{"formula": "Mo_Si substitutional defect near the interface of amorphous SiO2 on 1L MoS2", "case": "interface 2, depth 6.9 Å into a-SiO2, 4 oxygen neighbors", "xc": "HSE06+D3(BJ)", "remark": "one site in one model; this method missed its lab check", "isotropic part of the 95Mo hyperfine tensor at the atom with the largest spin, charge state +1 [MHz]": -104.0}
{"formula": "V_S + 2H defect close to the a-HfO2/1L-MoS2 interface", "case": "defect depth 1.5 Å from interface 1, host monolayer MoS2", "xc": "HSE06+D3(BJ)", "remark": "one site in one model; the passivant doesn't stay bonded at the defect; its depth differs with its charge; this method missed its lab check", "isotropic part of the 95Mo hyperfine tensor at the atom with the largest spin, charge state +3 [MHz]": -24.3}